{"formula": "monoclinic Ca₄Bi₄O₈IBrCl₂", "sg": "Cm, #8", "xc": "MACE-MPA-0 (machine-learned potential)", "remark": "doubtful: the cell and its end members may not have kept one structure", "energy relative to the composition-weighted average of Ca₄Bi₄O₈IBr₃ and Ca₄Bi₄O₈ICl₃ in their Cm forms [meV atom⁻¹]": 1.308}
{"formula": "Ca4Bi4O8IBr2Cl", "sg": "P1", "xc": "GGA-PBEsol", "remark": "doubtful: the cell and its end members may not have kept one structure", "energy relative to the composition-weighted average of Ca₄Bi₄O₈IBr₃ and Ca₄Bi₄O₈ICl₃ in their Cm forms [meV atom⁻¹]": 1.333}